The (010) surface of hafnium titanium molybdenum nitride (HfTiMo2N4) (C2/m, #12) (5.8 Å film) was studied in HSE06 hybrid DFT, where its work function equals 2.98 eV.
Within GGA-PBEsol, the (100) surface of yttrium manganese palladium silicide (YMnPdSi2) (I-4m2, #119) (8.0 Å film) (remark: doubtful) is found to have a work function of 4.24 eV.
Within GGA-PBEsol, the (110) surface of calcium scandium selenide (CaScSe2) (P4/mmm, #123) (14.0 Å film) is found to have a work function of 2.69 eV.
The (101) surface of Ti5Rh4Pt intermetallic (P4/mmm, #123) (5.7 Å film) was studied in r²SCAN+SOC, where its work function equals 4.12 eV.